DFT results

| compound | space group | method | absorption cross section per unit volume of a small sphere in water from 400 to 700 nm [μm²/μm³] | absorption cross section per unit volume of a small sphere in water from 700 to 1350 nm [μm²/μm³] |
|---|---|---|---|---|
| Ca$_{2}$Al$_{5}$ | C2/m, #12 | r2SCAN meta-GGA | 10 | 4.1 |
| Sc$_{5}$RuIr$_{4}$ | P4/mmm, #123 | r2SCAN meta-GGA | 21 | 3.7 |
| Mg$_{5}$NiAg$_{4}$ | P4/mmm, #123 | r2SCAN meta-GGA | 14 | 3.4 |
| ZrRhAuZn | I$\bar{4}$m2, #119 | r2SCAN meta-GGA | 11 | 3.8 |
| MgHf$_{2}$Zr$_{2}$ | C2/c, #15 | r2SCAN meta-GGA | 13 | 4.8 |
| Sc$_{4}$Ru$_{3}$Si | P4/mmm, #123 | r2SCAN meta-GGA | 14 | 5.9 |
| CuPt4S8 | R-3m | r2SCAN meta-GGA | 12 | 5.7 |
| AcIrBeN | P4/nmm, #129 | r2SCAN meta-GGA | 30 | 4.7 |